{"formula": "Ba5Zn2Sn", "sg": "I4/mcm, No. 140", "case": "119Sn Mössbauer spectroscopy", "xc": "DFT-r2SCAN", "isomer shift against CaSnO3 or SnO2 (Sn) [mm/s]": 1.90, "quadrupole splitting (Sn) [mm/s]": -0.43, "field gradient Vzz (Sn) [×10²¹ V/m²]": 5.15, "field gradient's asymmetry (Sn)": 0.04}
{"formula": "Au12In3Sn", "sg": "Pmm2, No. 25", "case": "119Sn Mössbauer spectroscopy", "xc": "DFT-r2SCAN", "isomer shift against CaSnO3 or SnO2 (Sn) [mm/s]": 2.33, "quadrupole splitting (Sn) [mm/s]": 0.39, "field gradient Vzz (Sn) [×10²¹ V/m²]": -4.72, "field gradient's asymmetry (Sn)": 0.12}
{"formula": "Li2NpSnCl8", "sg": "P-1, No. 2", "case": "119Sn Mössbauer spectroscopy", "xc": "DFT-r2SCAN", "isomer shift against CaSnO3 or SnO2 (Sn) [mm/s]": 4.33, "quadrupole splitting (Sn) [mm/s]": 0.83, "field gradient Vzz (Sn) [×10²¹ V/m²]": -9.21, "field gradient's asymmetry (Sn)": 0.75}
{"formula": "La6Ag5Sn", "sg": "Immm, No. 71", "case": "119Sn Mössbauer spectroscopy", "xc": "DFT-r2SCAN", "isomer shift against CaSnO3 or SnO2 (Sn) [mm/s]": 1.95, "quadrupole splitting (Sn) [mm/s]": -0.17, "field gradient Vzz (Sn) [×10²¹ V/m²]": 1.80, "field gradient's asymmetry (Sn)": 0.91}
{"formula": "MgIn3Sn", "sg": "P2_1/c, No. 14", "case": "119Sn Mössbauer spectroscopy", "xc": "DFT-r2SCAN", "isomer shift against CaSnO3 or SnO2 (Sn) [mm/s]": 2.58, "quadrupole splitting (Sn) [mm/s]": -1.11, "field gradient Vzz (Sn) [×10²¹ V/m²]": 11.8, "field gradient's asymmetry (Sn)": 0.93}
{"formula": "YCu4Sn", "sg": "F-43m, No. 216", "case": "119Sn Mössbauer spectroscopy", "xc": "DFT-r2SCAN", "isomer shift against CaSnO3 or SnO2 (Sn) [mm/s]": 1.81, "quadrupole splitting (Sn) [mm/s]": 0.00}
{"formula": "Mg2Ir3Sn2", "sg": "R-3m, No. 166", "case": "119Sn Mössbauer spectroscopy", "xc": "DFT-r2SCAN", "isomer shift against CaSnO3 or SnO2 (Sn) [mm/s]": 1.35, "quadrupole splitting (Sn) [mm/s]": -1.23, "field gradient Vzz (Sn) [×10²¹ V/m²]": 14.8, "field gradient's asymmetry (Sn)": 0.00}
{"formula": "Ni2PtSn", "sg": "Fm-3m, No. 225", "case": "119Sn Mössbauer spectroscopy", "xc": "DFT-r2SCAN", "isomer shift against CaSnO3 or SnO2 (Sn) [mm/s]": 1.33, "quadrupole splitting (Sn) [mm/s]": 0.00}
{"formula": "UCu5Sn", "sg": "P6_3/mmc, No. 194", "case": "119Sn Mössbauer spectroscopy", "xc": "DFT-r2SCAN", "isomer shift against CaSnO3 or SnO2 (Sn) [mm/s]": 1.51, "quadrupole splitting (Sn) [mm/s]": 0.80, "field gradient Vzz (Sn) [×10²¹ V/m²]": -9.68}
{"formula": "BaAg2SnGe", "sg": "P4/nmm, No. 129", "case": "119Sn Mössbauer spectroscopy", "xc": "DFT-r2SCAN", "isomer shift against CaSnO3 or SnO2 (Sn) [mm/s]": 2.26, "quadrupole splitting (Sn) [mm/s]": 1.33, "field gradient Vzz (Sn) [×10²¹ V/m²]": -16.1, "field gradient's asymmetry (Sn)": 0.00}
{"formula": "MnSnF6", "sg": "R-3", "case": "119Sn Mössbauer spectrum", "xc": "DFT-r2SCAN", "isomer shift against CaSnO3 or SnO2 (Sn) [mm/s]": -0.28, "quadrupole splitting (Sn) [mm/s]": 0.07, "field gradient Vzz (Sn) [×10²¹ V/m²]": -0.86, "field gradient's asymmetry (Sn)": 0.01}
{"formula": "MoInSn", "sg": "Fddd, No. 70", "case": "119Sn Mössbauer spectroscopy", "xc": "DFT-r2SCAN", "isomer shift against CaSnO3 or SnO2 (Sn) [mm/s]": 1.92, "quadrupole splitting (Sn) [mm/s]": 2.21, "field gradient Vzz (Sn) [×10²¹ V/m²]": -24.9, "field gradient's asymmetry (Sn)": 0.67}
{"formula": "MgInGaSn", "sg": "F-43m, No. 216", "case": "119Sn Mössbauer spectroscopy", "xc": "DFT-r2SCAN", "isomer shift against CaSnO3 or SnO2 (Sn) [mm/s]": 2.64, "quadrupole splitting (Sn) [mm/s]": 0.00}
{"formula": "Na3PaSn2Se6", "sg": "C2/m, No. 12", "case": "119Sn Mössbauer spectroscopy", "xc": "r2SCAN+rVV10", "isomer shift against CaSnO3 or SnO2 (Sn) [mm/s]": 3.86, "quadrupole splitting (Sn) [mm/s]": 0.04, "field gradient Vzz (Sn) [×10²¹ V/m²]": -0.51, "field gradient's asymmetry (Sn)": 0.56}
{"formula": "K3PaSn2O6", "sg": "P-3m1", "case": "119Sn Mössbauer spectrum", "xc": "DFT-r2SCAN", "isomer shift against CaSnO3 or SnO2 (Sn) [mm/s]": 2.16, "quadrupole splitting (Sn) [mm/s]": 2.05, "field gradient Vzz (Sn) [×10²¹ V/m²]": -24.7, "field gradient's asymmetry (Sn)": 0.00}
{"formula": "Ca5Sn2As6", "sg": "Pbam", "case": "119Sn Mössbauer spectrum", "xc": "r2SCAN+rVV10", "isomer shift against CaSnO3 or SnO2 (Sn) [mm/s]": 1.72, "quadrupole splitting (Sn) [mm/s]": 0.44, "field gradient Vzz (Sn) [×10²¹ V/m²]": -5.29, "field gradient's asymmetry (Sn)": 0.08}
{"formula": "Ti2Pt9Sn", "sg": "P4/mmm, No. 123", "case": "119Sn Mössbauer spectroscopy", "xc": "DFT-r2SCAN", "isomer shift against CaSnO3 or SnO2 (Sn) [mm/s]": 1.42, "quadrupole splitting (Sn) [mm/s]": -0.34, "field gradient Vzz (Sn) [×10²¹ V/m²]": 4.10, "field gradient's asymmetry (Sn)": 0.00}
{"formula": "Cs2TiSnO4", "sg": "Pmmn, No. 59", "case": "119Sn Mössbauer spectroscopy", "xc": "DFT-r2SCAN", "isomer shift against CaSnO3 or SnO2 (Sn) [mm/s]": 2.70, "quadrupole splitting (Sn) [mm/s]": 2.41, "field gradient Vzz (Sn) [×10²¹ V/m²]": -26.5, "field gradient's asymmetry (Sn)": 0.78}
{"formula": "KSnCl3", "sg": "Pnma, No. 62", "case": "119Sn Mössbauer spectroscopy", "xc": "r2SCAN+rVV10", "isomer shift against CaSnO3 or SnO2 (Sn) [mm/s]": 3.85, "quadrupole splitting (Sn) [mm/s]": 1.39, "field gradient Vzz (Sn) [×10²¹ V/m²]": -16.6, "field gradient's asymmetry (Sn)": 0.27}
{"formula": "La2Rh6SnB", "sg": "R-3m, No. 166", "case": "119Sn Mössbauer spectroscopy", "xc": "DFT-r2SCAN", "isomer shift against CaSnO3 or SnO2 (Sn) [mm/s]": 1.61, "quadrupole splitting (Sn) [mm/s]": 1.48, "field gradient Vzz (Sn) [×10²¹ V/m²]": -17.9, "field gradient's asymmetry (Sn)": 0.00}
{"formula": "BaFeSn2F8", "sg": "P-1", "case": "119Sn Mössbauer spectrum", "xc": "DFT-r2SCAN", "isomer shift against CaSnO3 or SnO2 (Sn) [mm/s]": 3.36, "quadrupole splitting (Sn) [mm/s]": 1.72, "field gradient Vzz (Sn) [×10²¹ V/m²]": -20.6, "field gradient's asymmetry (Sn)": 0.23}
{"formula": "Ni6Sn2Si", "sg": "P-62m, No. 189", "case": "119Sn Mössbauer spectroscopy", "xc": "DFT-r2SCAN", "isomer shift against CaSnO3 or SnO2 (Sn) [mm/s]": 1.54, "quadrupole splitting (Sn) [mm/s]": -1.06, "field gradient Vzz (Sn) [×10²¹ V/m²]": 12.8, "field gradient's asymmetry (Sn)": 0.00}
{"formula": "BaSn2Bi2", "sg": "R-3m", "case": "119Sn Mössbauer spectrum", "xc": "r2SCAN+rVV10", "isomer shift against CaSnO3 or SnO2 (Sn) [mm/s]": 2.84, "quadrupole splitting (Sn) [mm/s]": 0.26, "field gradient Vzz (Sn) [×10²¹ V/m²]": -3.08, "field gradient's asymmetry (Sn)": 0.00}
{"formula": "Ba5In2Sn", "sg": "I4/mcm, No. 140", "case": "119Sn Mössbauer spectroscopy", "xc": "DFT-r2SCAN", "isomer shift against CaSnO3 or SnO2 (Sn) [mm/s]": 1.93, "quadrupole splitting (Sn) [mm/s]": -0.19, "field gradient Vzz (Sn) [×10²¹ V/m²]": 2.29, "field gradient's asymmetry (Sn)": 0.00}